Simulation summary

compound & symmetry & system & functional & remark & average electron effective mass [m₀] \\
\hline
lithium niobate-type MgTiO$_{3}$ & - & - & HSE06 hybrid DFT & - & 1.69 \\
BaSrMg$_{2}$O$_{8}$ & C2, #5 & superlattice with 2/2 periodicity & DFT (PBEsol) & - & 1.90 \\
Rb$_{2}$CuP & Cmcm, #63 & - & DFT (PBEsol) & - & 0.41 \\
Sr$_{2}$Sb$_{2}$O$_{4}$BrCl & P$\bar{1}$, #2 & superlattice with 2/2 periodicity & DFT (PBEsol) & - & 0.90 \\
MgHgCd$_{2}$Se$_{4}$ & I$\bar{4}$, #82 & superlattice with 1/1 periodicity & optB88-vdW & - & 0.06 \\
Sr$_{2}$Ag$_{2}$Bi$_{2}$Se$_{3}$S$_{3}$ & Pm, #6 & superlattice with 1/1 periodicity & DFT-LDA & - & 0.26 \\
SrSnN$_{2}$ & I$\bar{4}$2d, #122 & - & DFT (PBEsol) & - & 0.22 \\
MgZnSe2 & P-421m & 2 + 2 superlattice & r2SCAN meta-GGA & - & 0.19 \\
CuCNSe & P63mc & - & r2SCAN meta-GGA & doubtful & 0.54 \\
Lu$_{2}$TaNbO$_{8}$ & P$\bar{1}$, #2 & superlattice with 2/2 periodicity & r2SCAN meta-GGA & doubtful & 2.30 \\
Zn2C3 & C2/m & - & DFT (PBEsol) & - & 0.86 \\
LiHg$_{2}$InSe$_{2}$S$_{2}$ & P$\bar{4}$, #81 & superlattice with 2/2 periodicity & r2SCAN meta-GGA & - & 0.14 \\
K$_{2}$AlInSb$_{2}$ & P2/m, #10 & superlattice with 2/2 periodicity & r2SCAN meta-GGA & - & 0.21 \\
chalcopyrite MgSnSb$_{2}$ & - & - & r2SCAN meta-GGA & - & 0.07 \\
BaGaSnH & P3m1, #156 & - & DFT (PBEsol) & doubtful: the gap is so narrow that the bands may be inverted & 0.02 \\
Ag2Au2SnGeO4 & C2 & 1 + 1 superlattice & WC & - & 0.55 \\
InBiV$_{2}$O$_{8}$ & I$\bar{4}$, #82 & superlattice with 1/1 periodicity & vdW-DF-cx & - & 1.29 \\
CsAuSeS & P2/m & 4 + 4 superlattice & r2SCAN meta-GGA & - & 0.59 \\
O1-NiO2 & P-3m1 & - & HISS+SOC & - & 0.83 \\
BaCaSTe & P2$_{1}$/m, #11 & - & GLLB-SC & doubtful & 0.42 \\
Sr$_{2}$CeZrN$_{4}$ & P2/c, #13 & superlattice with 2/2 periodicity & r2SCAN meta-GGA & doubtful & 0.53 \\
Mg$_{2}$ZrTiO$_{6}$ & R3, #146 & superlattice with 1/1 periodicity & optB88-vdW & - & 2.28 \\
CsBaSb & P4/nmm, #129 & - & DFT-LDA & - & 0.22 \\
NaSrSb & F$\bar{4}$3m, #216 & - & TASK & - & 0.66 \\